Computed values

compound & space group & system & method & avg. NN distance rNN [Å] & slab thickness between the outermost nuclei [Å] & shortest nearest-neighbor distance [Å] \\
\hline
rhombohedral Pt6Ba2GeAs & R-3m & (11-20) facet, thickness t = 10.0 Å & DFT-r2SCAN & 2.601 & 9.144 & 2.422 \\